Calculated properties

ordered Pt<sub>3</sub>Ge<sub>1.5</sub>Si<sub>0.5</sub> in C2/m, neutral platinum-on-germanium antisite (8-fold site), supercell size: 30 atoms, reference: pure elements by DFT (PBEsol) => defect formation enthalpy ΔH<sub>f</sub> 0.65 eV
Au<sub>4</sub>In<sub>5</sub>Sn<sub>3</sub> in Fmm2, neutral vacancy on the indium sublattice (site 1 of 3), supercell size: 24 atoms, reference: pure elements by PET-OMat-S (machine-learned potential) => defect formation enthalpy ΔH<sub>f</sub> 0.62 eV
α-sodium tetrathioantimonate, neutral vacancy on the antimony sublattice, supercell size: 32 atoms, reference: pure elements by HSE06 hybrid DFT => defect formation enthalpy ΔH<sub>f</sub> 6.35 eV
Ta3W3Mo in Cm, neutral Ta vacancy (site 1 of 3), 28-atom cell, from the pure elements by HSE06 hybrid DFT (remark: doubtful: it includes the strain energy of another functional's geometry) => defect formation enthalpy ΔH<sub>f</sub> 4.01 eV
NbAu<sub>2</sub> in I4/mmm, neutral niobium-on-gold antisite, supercell of 27 atoms, under niobium-rich conditions by DFT-LDA (remark: doubtful: it includes the strain energy of another functional's geometry) => defect formation enthalpy ΔH<sub>f</sub> -0.15 eV
MoPtNi<sub>4</sub> in F-43m, neutral vacancy on the platinum sublattice, supercell size: 24 atoms, reference: pure elements by MACE-MPA-0 (machine-learned potential) => defect formation enthalpy ΔH<sub>f</sub> 2.91 eV
Fe6BSi2 in P31m, neutral Fe vacancy (13-fold site), 27-atom cell, from the pure elements by HSE06 hybrid DFT (remark: doubtful: it includes the strain energy of another functional's geometry) => defect formation enthalpy ΔH<sub>f</sub> 1.20 eV
Mo<sub>2</sub>CrPtN in P4/mmm, neutral chromium-on-molybdenum antisite, supercell size: 30 atoms, reference: pure elements by r2SCAN+rVV10 (remark: doubtful: it includes the strain energy of another functional's geometry) => defect formation enthalpy ΔH<sub>f</sub> -0.28 eV
Zr<sub>4</sub>Nb<sub>2</sub>C<sub>3</sub>N<sub>3</sub> in C2/m, neutral vacancy on the niobium sublattice, supercell size: 36 atoms, reference: pure elements by BEEF-vdW (remark: doubtful: it includes the strain energy of another functional's geometry) => defect formation enthalpy ΔH<sub>f</sub> 3.78 eV
CaLaN<sub>4</sub> in C2, neutral lanthanum-on-calcium antisite, supercell size: 24 atoms, reference: pure elements by DFT-LDA (remark: doubtful: it includes the strain energy of another functional's geometry) => defect formation enthalpy ΔH<sub>f</sub> -1.15 eV
Mg<sub>7</sub>Sc in I4/mmm, neutral vacancy on the scandium sublattice, supercell of 72 atoms, under magnesium-rich conditions by vdW-DF-cx (remark: doubtful: it includes the strain energy of another functional's geometry) => defect formation enthalpy ΔH<sub>f</sub> 1.20 eV
Rb<sub>4</sub>IrO<sub>4</sub> in C2/m, neutral vacancy on the rubidium sublattice (6-fold site), supercell size: 36 atoms, reference: pure elements by DFT-LDA (remark: doubtful: it includes the strain energy of another functional's geometry) => defect formation enthalpy ΔH<sub>f</sub> 2.18 eV
RhPd<sub>2</sub>Cu<sub>5</sub> in I4/mmm, neutral vacancy on the palladium sublattice, supercell size: 32 atoms, reference: pure elements by optB88-vdW (remark: doubtful: it includes the strain energy of another functional's geometry) => defect formation enthalpy ΔH<sub>f</sub> 0.95 eV
Cu<sub>2</sub>CdSnS<sub>3</sub>Se in Cm, neutral tin-on-sulfur antisite (site 1 of 2), supercell size: 32 atoms, reference: pure elements by DFT-LDA (remark: doubtful: it includes the strain energy of another functional's geometry) => defect formation enthalpy ΔH<sub>f</sub> 2.38 eV
Ti<sub>2</sub>PtAl<sub>3</sub> in Cmmm, neutral vacancy on the aluminum sublattice (next to 4 Al, 4 Pt and 4 Ti), supercell size: 36 atoms, reference: pure elements by DFT (PBEsol) => defect formation enthalpy ΔH<sub>f</sub> 2.12 eV
TaMoCo<sub>4</sub> in C2/m, neutral molybdenum-on-cobalt antisite (site 1 of 3), supercell size: 36 atoms, reference: pure elements by r2SCAN meta-GGA => defect formation enthalpy ΔH<sub>f</sub> 0.53 eV
MgMn<sub>2</sub>P<sub>2</sub>O<sub>8</sub>F<sub>2</sub> in P1, neutral vacancy on the fluorine sublattice (next to 2 Mn), supercell size: 30 atoms, reference: pure elements by HSE06 hybrid DFT => defect formation enthalpy ΔH<sub>f</sub> 3.03 eV
Zr<sub>6</sub>RuIn in R-3, neutral indium self-interstitial, supercell size: 32 atoms, reference: pure elements by HSE06 hybrid DFT (remark: doubtful: it includes the strain energy of another functional's geometry) => defect formation enthalpy ΔH<sub>f</sub> 1.49 eV
BaZnAlSi<sub>2</sub> in I-4m2, neutral vacancy on the silicon sublattice, supercell size: 25 atoms, reference: pure elements by DFT (PBEsol) => defect formation enthalpy ΔH<sub>f</sub> 1.01 eV
Zr<sub>6</sub>BI<sub>12</sub> in R-3, neutral zirconium-on-iodine antisite (3-fold site), supercell size: 38 atoms, reference: pure elements by DFT (PBEsol) => defect formation enthalpy ΔH<sub>f</sub> 4.75 eV
NbW<sub>3</sub>S<sub>7</sub>Se in Cm, neutral sulfur self-interstitial, supercell size: 24 atoms, reference: pure elements by r2SCAN+D3(BJ) (remark: doubtful: the cells may differ in a second way, such as a distortion that only some of them made, so their differences needn't come from the stated change) => defect formation enthalpy ΔH<sub>f</sub> 2.51 eV
PdIn2 in I4/mcm, neutral In-on-Pd antisite, 24-atom cell, Pd-rich by DFT (PBEsol) => defect formation enthalpy ΔH<sub>f</sub> 2.40 eV
Ga<sub>6</sub>N<sub>3</sub>P<sub>2</sub>As in Pm, neutral vacancy on the nitrogen sublattice (site 1 of 3), supercell size: 24 atoms, reference: pure elements by DFT-LDA (remark: doubtful: it includes the strain energy of another functional's geometry) => defect formation enthalpy ΔH<sub>f</sub> 2.63 eV
BaCaMgAu2 in I-4m2, neutral Ba vacancy, 25-atom cell, from the pure elements by HSE06 hybrid DFT (remark: doubtful: it includes the strain energy of another functional's geometry) => defect formation enthalpy ΔH<sub>f</sub> 2.25 eV
Sc3ZnO in Pm-3m, neutral Zn vacancy, 40-atom cell, from the pure elements by DFT-LDA => defect formation enthalpy ΔH<sub>f</sub> 3.79 eV
Ni3Si4 in P-1, neutral Ni vacancy (8-fold site), 35-atom cell, Ni-rich by DFT-LDA (remark: doubtful: it includes the strain energy of another functional's geometry) => defect formation enthalpy ΔH<sub>f</sub> 2.59 eV
LaNi<sub>3</sub>Cu<sub>2</sub> in P6/mmm, neutral vacancy on the copper sublattice, supercell size: 36 atoms, reference: pure elements by WC (remark: doubtful: it includes the strain energy of another functional's geometry) => defect formation enthalpy ΔH<sub>f</sub> 1.20 eV
wurtzite cadmium(II) telluride, neutral vacancy on the tellurium sublattice, supercell of 36 atoms, under tellurium-rich conditions by DFT-LDA (remark: doubtful: it includes the strain energy of another functional's geometry) => defect formation enthalpy ΔH<sub>f</sub> 2.94 eV
Hf<sub>2</sub>IrAl<sub>3</sub> in R-3m, neutral aluminum-on-hafnium antisite, supercell size: 24 atoms, reference: pure elements by HSE06 hybrid DFT (remark: doubtful: it includes the strain energy of another functional's geometry) => defect formation enthalpy ΔH<sub>f</sub> 1.27 eV
Zr<sub>8</sub>C<sub>3</sub>N<sub>2</sub> in C2/m, neutral oxygen interstitial, supercell size: 26 atoms, reference: pure elements by r2SCAN meta-GGA => defect formation enthalpy ΔH<sub>f</sub> -6.02 eV
Y4PtAu3 in Pmm2, neutral Y vacancy (next to 5 Au and 2 Pt), 32-atom cell, from the pure elements by r2SCAN+D3(BJ)+SOC (remark: doubtful: it includes the strain energy of another functional's geometry) => defect formation enthalpy ΔH<sub>f</sub> 3.71 eV
MgLaGa<sub>2</sub>Al in I-4m2, neutral aluminum-on-magnesium antisite, supercell size: 25 atoms, reference: pure elements by DFT-LDA (remark: doubtful: it includes the strain energy of another functional's geometry) => defect formation enthalpy ΔH<sub>f</sub> 0.00 eV